Simulation summary

With r2SCAN ΔSCF on r2SCAN+rVV10 geometries, we obtain for an In atom (bonded to 3 Cl, and to 2 O of the surface) of intact adsorbed InCl3 on non-crystalline HfO2 carrying 6.7 OH per nm² of surface (at a coverage of 0.84/nm²) (remark: its lab check passed, but had no case like this; one small patch, and a learned potential made the glass; its calibration, in a metal, may not carry over) an In 3d5/2 core-level binding energy (CLBE, from the surface's pre-adsorption vacuum level, aligned to one measured peak) of 450.15 eV.